DFT results

interstitial S inside the layer in free-standing monolayer 2H-WS2
functional: r2SCAN+rVV10
remark: the same atoms are lower as another defect; not checked against measurements
neutral formation energy referenced to α-S: 6.86 eV
defect formation energy in the neutral charge state, W-rich limit: 8.14 eV
defect formation energy in the neutral charge state, S-rich limit: 6.86 eV

electron-induced loss of a singly charged oxygen cation from gas-phase PO<sub>2</sub>H leaving neutral P(O)H and 2 free electrons
functional: PBE0-D3(BJ)//ωB97X-D3(BJ)
remark: not checked against measurements
thermodynamic threshold energy at 0 K: 19.60 eV

As in place of one Si atom 1.5 Å below the Si-terminated IrSi(011) surface, axes b < a < c
functional: rev-vdW-DF2
remark: this method missed its lab check on pure metals
ΔE for host + AsH<sub>3</sub>(g) → host with As in place of one Si + 3/2 H<sub>2</sub>(g) + Si(s): 0.09 eV

Rh thermal ALD on Rh(111) with Rh(CH<sub>2</sub>CHCH<sub>2</sub>)<sub>3</sub> as the precursor and CH<sub>3</sub>CH(CH<sub>3</sub>)OH as the co-reactant, doses: 10 Pa for 2 s then 100 Pa for 10 s, with 5 s purges
functional: a mean-field microkinetic model on optB88-vdW//rev-vdW-DF2 (worse than guessing on published processes)
remark: this model missed its lab check; the model has no sink for the precursor's carbon, so any that stays limits growth; no growth of Rh, with solid C favoured; that may be false, as this functional puts deposition too far uphill
net Rh GPC at 100 °C: 0.00 atoms/nm²
net Rh GPC at 200 °C: 0.00 atoms/nm²
net Rh GPC at 300 °C: 0.00 atoms/nm²
net Rh GPC at 400 °C: 0.013 atoms/nm²